DFT results

Formula	System	Functional	Remark	Result
gaseous Mo(CH3O)(OH)F2	-	ωB97X-D3(BJ)	-	electric dipole magnitude 2.16 D
amorphous In-Ga-Zn oxide (In:Ga:Zn = 4:1:1)	In atom (bonded to 6 O at 2.06 to 2.43 Å) (the lower in coupling of 2 such), defect-free, quenched sample 3	r2SCAN meta-GGA	such values missed their lab check, which had only other elements; a learned potential made the glass	C_Q(¹¹⁵In) -255 MHz; EFG tensor asymmetry 0.21
bare W(110)	bis(diethylamino)silane adsorbed on a full inhibitor layer of aniline (bound by aniline → C6H6N* + ½ H2; 2.0 per nm²), 1.48 nm² cell	optB88-vdW//r2SCAN+rVV10	not checked against measurements	molecular adsorption energy (negative if bound) -1.76 eV
(Li, Si)-codoped w-GaN with Li on 12.5% and Si on 25% of cation sites	σ = 0, monodomain, single SQS configuration, Ga30Si12Li6N48	DFT (PBEsol)	not checked against measurements	elastic modulus C11 318 GPa; elastic modulus C12 113 GPa; elastic modulus C13 87 GPa; elastic modulus C33 352 GPa; elastic modulus C44 89 GPa
ferroelectric orthorhombic hafnium(IV) oxide	interstitial H atom next to a Hf monovacancy, charge -3, C1 symmetry, local vibrational mode: the 2nd highest of 2, a bend or wag of H across its bond to O	r2SCAN meta-GGA	-	kinetic energy distribution (KED) fraction for the H atom in the defect 0.82; fraction of the mode's kinetic energy on one O atom 0.97 Å from the defect H atom 0.13
rocksalt-structured Al0.67Sc0.33N with substitutional Ga at a cation fraction of 50%	zero pressure, one Ga24Sc16Al8N48 SQS	HSE06 on r2SCAN+rVV10 geometries	this method missed its lab check	calculated VBM–CBM gap (counting any defect levels) 3.00 eV
fluorinated MgO(111), with 13.1 bridging F per nm²	recoil ejection of F from the surface, outermost F atom with 3 F-Mg bonds to the surface, recoil along the outward surface normal, 0.91 nm² cell, 0 K	r2SCAN molecular dynamics	not checked against measurements; the fragment may still share charge with the slab where its flight was stopped; from the kinematics of one elastic head-on hit from behind, so not a sputtering threshold	min. He ion impact energy for threshold recoil 15.7 eV; min. Ne ion impact energy for threshold recoil 9.02 eV; min. Ar ion impact energy for threshold recoil 10.3 eV; min. Kr ion impact energy for threshold recoil 15.0 eV; min. Xe ion impact energy for threshold recoil 20.4 eV; incident e⁻ energy at the onset of ejection by direct momentum transfer 72.8 keV
Co(0001) (clean surface)	reaction [C6H5N]H* + Hf(NMe2)4 → [C6H5N]Hf(NMe2)3* + HNMe2 (Hf(NMe2)4 = tetrakis(dimethylamido)hafnium) at a full inhibitor layer of aniline (bound by aniline → C6H6N* + ½ H2; 2.0 per nm²), less one molecule per cell,, A = 1.47 nm² per cell	r2SCAN+rVV10	-	Bader charge on the reacting H atom in the transition state 0.46 e; Bader charge on the reacting Hf atom in the transition state 2.52 e
clean Si-Co-Si trilayer-terminated CoSi2(111)	C atom (in C2H5Al; bonded to 3 H and C) of reacted AlEt3 (split into C2H5Al (on Co and Si) and 2 × C2H5 (on Si)), surface concentration Γ = 0.91 nm⁻²	r2SCAN ΔSCF on r2SCAN+rVV10 geometries	its lab check passed, but had no case like this; other products may be lower	E_B(C 1s) (E_F = 0, calibrated to one experimental line) 284.28 eV
0.5 ML O(3-fold hollow)/Mo(110)-(2×1)	O atom (bonded to Ru, and to 3 Mo of the surface; one of 3 alike) of intact adsorbed RuO4, surface concentration Γ = 0.89 nm⁻²	r2SCAN on r2SCAN+rVV10 geometries	partly dissociated, with a bond stretched by over 18%; at best metastable, as a reacted form is lower; a bond of the surface opens	ground-state QTAIM charge of O -1.09 e; Q_Bader of O (final state, incl. core-hole charge) -0.76 e; extra electrons in the adsorbate's Bader volumes with the core hole relative to the ground state (overestimate of charge transfer) 0.75; range of initial-state O 1s core-level shifts among like atoms (max − min) 0.10 eV
amorphous InGaZnO4	Zn atom (neighbours O at 1.94, 1.97 and 2.06 Å; nearest metal Zn at 3.19 Å; 1.72 Å from the defect) at an O vacancy (charge +2; the missing O was bonded to 3 In and 1 Zn; nearest metals Zn at 1.7 Å, In at 2.2 Å, In at 2.3 Å, Ga at 3.1 Å and Ga at 3.3 Å)	LAK ΔSCF on r2SCAN geometries	not checked against measurements; a learned potential made the glass; includes a lasting rearrangement of the glass; without the cell's charged background, about 0.2 eV higher per unit of positive charge	E_B(Zn 2p) − ⟨E_B(Zn 2p, defect-free film)⟩ 1.21 eV
lone Ru adatom at a B step of Ru(0001) whose edge carries Bi in every third site, the step having a triangular microfacet	-	RPBE	the adatom is metastable, as it's lower once it enters or rearranges the surface; functionals disagree on its spin; the added element's arrangement is assumed	total-energy difference, adatom at the base of the step minus adatom on the terrace -0.447 eV